Within DFT (r2SCAN), a Zn atom (bonded to 4 O; to 5 O without the defect; 2.54 Å from the defect) at an O vacancy (charge +2; the missing O was bonded to 4 Zn; nearest metals Zn at 2.1 Å, Zn at 2.4 Å, Zn at 2.5 Å, Zn at 2.5 Å and Zn at 3.0 Å) in amorphous Ga-Zn mixed oxide with a molar Ga-to-Zn ratio of 1:5 (remark: not checked against measurements; a learned potential made the glass; without the cell's charged background, about 0.2 eV higher per unit of positive charge; with the core hole its sign may differ) is found to have an initial-state chemical shift of the Zn 1s binding energy from its mean in the defect-free film of -0.21 eV and an initial-state Zn 1s core-level binding energy shift relative to the same atom in the defect-free structure of 0.23 eV. Within DFT (r2SCAN), a Zn atom (bonded to 4 O; 3.12 Å from the defect) at an O vacancy holding one H (charge -1; as H on metal; the missing O was bonded to 2 In, 1 Ga and 1 Zn; nearest metals In at 2.0 Å, In at 2.2 Å, Zn at 2.5 Å, Ga at 3.0 Å and Zn at 3.1 Å) in amorphous multicomponent oxide with In, Ga and Zn cations in a mole ratio of 2:1:3 (remark: not checked against measurements; a learned potential made the glass; metals trap two of the electrons, and in HSE06 such forms are almost never as stable as charge +1; without the cell's charged background, about 0.2 eV higher per unit of positive charge; with the core hole its sign may differ) is found to have an initial-state chemical shift of the Zn 1s binding energy from its mean in the defect-free film of 0.48 eV and an initial-state Zn 1s core-level binding energy shift relative to the same atom in the defect-free structure of 0.02 eV.